We ran rev-vdW-DF2 on CCO on the (0001) surface of ruthenium precovered with 13.8 oxygen atoms per nm² (supercell area of 1.02 nm²) and found that its q_Bader(ads) is -0.22 e, its ΔΦ (after minus before adsorption) is -0.45 eV and its highest harmonic wavenumber of the adsorbate is 2112 cm⁻¹.